DFT results

BaGa2Ge2O8 (P21/c) / Boltzmann equation in r²SCAN / off-diagonal share of the lattice thermal conductivity at 300 K from r2SCAN Boltzmann transport: 14.69 % / average relative linewidth ⟨Γ/ω⟩ at 300 K from the r2SCAN phonon Boltzmann equation: 1.99 %
spinel Mg₂SiO₄ / Boltzmann equation in r²SCAN / off-diagonal share of the lattice thermal conductivity at 300 K from r2SCAN Boltzmann transport: 1.95 % / lattice thermal conductivity anisotropy ratio κ_max/κ_min at 300 K (BTE, r2SCAN): 1.00 / κ_lat along the lowest-conductivity axis (T = 300 K, BTE, r²SCAN): 33.37 W/m-K / mean fractional phonon linewidth ⟨Γ/ω⟩ at T = 300 K from r²SCAN: 0.8 % / direction-averaged lattice contribution to the thermal conductivity at 300 K from Boltzmann transport theory at the r2SCAN level: 33.37 W/m-K; vs measured: Mg2SiO4 (forsterite, Pnma): thermal conductivity = 5.1 W/(m K) (average value)
PbSc2Te4 (C2/m) / Boltzmann equation in r²SCAN+rVV10 / off-diagonal share of the lattice thermal conductivity at 300 K from r2SCAN Boltzmann transport: 7.36 % / κL,max/κL,min (r2SCAN+vdW, 300 K): 1.67 / lattice thermal conductivity along the least conductive direction at 300 K (dispersion-corrected r2SCAN): 1.01 W/m-K / mean relative phonon linewidth at 300 K (dispersion-corrected r2SCAN): 2.9 % / direction-averaged lattice contribution to the thermal conductivity at 300 K from Boltzmann transport theory at the r2SCAN level: 1.30 W/m-K
InSiSe₃ (P3̄1m) / Boltzmann equation in r²SCAN+rVV10 / off-diagonal share of the lattice thermal conductivity at 300 K from r2SCAN Boltzmann transport: 3.57 % / lattice thermal conductivity anisotropy ratio κ_max/κ_min at 300 K (BTE, r2SCAN): 2.80 / lattice thermal conductivity along the least conductive direction at 300 K (dispersion-corrected r2SCAN): 1.53 W/m-K / mean relative phonon linewidth at 300 K (dispersion-corrected r2SCAN): 1.8 % / direction-averaged lattice contribution to the thermal conductivity at 300 K from Boltzmann transport theory at the r2SCAN level: 3.35 W/m-K